Al1 Bi1 O3 (space group P4mm), Cd substitutional on Al (Cd_Al), 1-in-8 replacement; r2SCAN+D3(BJ)-ATM (remark: doubtful: the moment doesn't fit the electron count, so bands are partly filled on this k-mesh); total magnetization of the cell 0.630 μB; highest spin magnetic moment among all atomic sites 0.059 μB
O8 Sr7 Ta1 (space group Fmm2), closely spaced dopants; OFR2; computed largest energy gap near the Fermi level 2.380 eV; computed E_gap (HOMO-LUMO) 0.000 eV